Computed values

We ran r²SCAN on Pt3Ni4Ti (space group I4/mmm) and found that its Ti 3d partial density of states at the Fermi level per eV per Ti atom is 0.19, its Ni 3d partial density of states at the Fermi level per eV per Ni atom is 0.77 and its Pt 5d partial density of states at the Fermi level per eV per Pt atom is 0.48.

We ran r²SCAN on CeLaGeSi (space group Amm2) and found that its Si 3p partial density of states at the Fermi level per eV per Si atom is 0.18.

When Ga3Ag2La3 (space group Cmcm) is calculated with r²SCAN, the La 5d partial density of states at the Fermi level per eV per La atom is 0.83, the La 4f partial density of states at the Fermi level per eV per La atom is 0.11, the Ag 4d partial density of states at the Fermi level per eV per Ag atom is 0.075, the Ga 4s partial density of states at the Fermi level per eV per Ga atom is 0.019 and the Ga 4p partial density of states at the Fermi level per eV per Ga atom is 0.72.

We ran r²SCAN on Ni2CaGe (space group P6_3/mmc) and found that its Ca 3d partial density of states at the Fermi level per eV per Ca atom is 0.24, its Ni 3d partial density of states at the Fermi level per eV per Ni atom is 0.57, its Ge 4s partial density of states at the Fermi level per eV per Ge atom is 0.023 and its Ge 4p partial density of states at the Fermi level per eV per Ge atom is 0.40.

When RuRhInSn (space group Pmmm) is calculated with r²SCAN, the Ru 4d partial density of states at the Fermi level per eV per Ru atom is 0.62, the Rh 4d partial density of states at the Fermi level per eV per Rh atom is 0.47, the In 5s partial density of states at the Fermi level per eV per In atom is 0.056, the In 5p partial density of states at the Fermi level per eV per In atom is 0.11, the Sn 5s partial density of states at the Fermi level per eV per Sn atom is 0.097 and the Sn 5p partial density of states at the Fermi level per eV per Sn atom is 0.15.

When Zn6Mg2Ca (space group Immm) is calculated with r²SCAN, the Ca 3d partial density of states at the Fermi level per eV per Ca atom is 0.45 and the Zn 3d partial density of states at the Fermi level per eV per Zn atom is 0.004.

When Ni3Si2 (space group Fdd2) is calculated with r²SCAN, the Ni 3d partial density of states at the Fermi level per eV per Ni atom is 0.30 and the Si 3p partial density of states at the Fermi level per eV per Si atom is 0.18.

When Sc2NiAl4Si2 (space group I4/mmm) is calculated with r²SCAN, the Sc 3d partial density of states at the Fermi level per eV per Sc atom is 0.67, the Ni 3d partial density of states at the Fermi level per eV per Ni atom is 0.18, the Al 3p partial density of states at the Fermi level per eV per Al atom is 0.14 and the Si 3p partial density of states at the Fermi level per eV per Si atom is 0.20.

When Fe2V6Ti (space group C2/m) is calculated with r²SCAN, the Ti 3d partial density of states at the Fermi level per eV per Ti atom is 0.55, the V 3d partial density of states at the Fermi level per eV per V atom is 0.80 and the Fe 3d partial density of states at the Fermi level per eV per Fe atom is 0.32.

When Y6Zn2Ga (space group Immm) is calculated with r²SCAN, the Y 4d partial density of states at the Fermi level per eV per Y atom is 0.89, the Zn 3d partial density of states at the Fermi level per eV per Zn atom is 0.015, the Ga 4s partial density of states at the Fermi level per eV per Ga atom is 0.029 and the Ga 4p partial density of states at the Fermi level per eV per Ga atom is 0.28.

We ran r2SCAN+rVV10 on Bi2Te (space group I41/amd) and found that its Bi 6s partial density of states at the Fermi level per eV per Bi atom is 0.030, its Bi 6p partial density of states at the Fermi level per eV per Bi atom is 0.29, its Te 5s partial density of states at the Fermi level per eV per Te atom is 0.006 and its Te 5p partial density of states at the Fermi level per eV per Te atom is 0.21.

We ran r2SCAN+rVV10 on PtY6Te5 (space group C2/m) and found that its Y 4d partial density of states at the Fermi level per eV per Y atom is 0.35, its Pt 5d partial density of states at the Fermi level per eV per Pt atom is 0.069, its Te 5s partial density of states at the Fermi level per eV per Te atom is 0.002 and its Te 5p partial density of states at the Fermi level per eV per Te atom is 0.044.

We ran r²SCAN on Rh2SrSi (space group Pmmn) and found that its Sr 4d partial density of states at the Fermi level per eV per Sr atom is 0.25, its Rh 4d partial density of states at the Fermi level per eV per Rh atom is 0.37 and its Si 3p partial density of states at the Fermi level per eV per Si atom is 0.32.

We ran r²SCAN on Ag2RhLa8 (space group C2/m) and found that its La 5d partial density of states at the Fermi level per eV per La atom is 0.97, its La 4f partial density of states at the Fermi level per eV per La atom is 0.11, its Rh 4d partial density of states at the Fermi level per eV per Rh atom is 0.34 and its Ag 4d partial density of states at the Fermi level per eV per Ag atom is 0.049.

When Cu5PtNi2 (space group I4/mmm) is calculated with r²SCAN, the Ni 3d partial density of states at the Fermi level per eV per Ni atom is 0.97, the Pt 5d partial density of states at the Fermi level per eV per Pt atom is 0.25 and the Cu 3d partial density of states at the Fermi level per eV per Cu atom is 0.17.

When Ti3Mn3S8 (space group R-3m) is calculated with r²SCAN, the Mn 3d partial density of states at the Fermi level per eV per Mn atom is 0.090, the Ti 3d partial density of states at the Fermi level per eV per Ti atom is 1.06 and the S 3p partial density of states at the Fermi level per eV per S atom is 0.054.